Simulation summary

## pair of neutral Cr and Tc atoms in vacuum, lowest electronic state found, positive when Tc carries the partial positive charge
scalar-relativistic r2SCAN results
dipole moment μ at an interatomic distance of 0.25 Å: 1.20 D
dipole moment μ at an interatomic distance of 0.3 Å: 2.49 D
dipole moment μ at an interatomic distance of 0.35 Å: 1.44 D
dipole moment μ at an interatomic distance of 0.4 Å: -0.15 D
dipole moment μ at an interatomic distance of 0.45 Å: -1.70 D
dipole moment μ at an interatomic distance of 0.5 Å: 0.90 D

## gaseous [B(OtBu)3]2
PBE0-D3(BJ) results
electric dipole moment: 0.00 D
highest occupied molecular orbital (HOMO) energy: -7.78 eV
computed E_LUMO − E_HOMO: 7.54 eV
E_ZPE: 2024.0 kJ/mol
standard entropy S° at 298 K: 974 J/(mol K)
harmonic wavenumber of the strongest infrared band: 1419 1/cm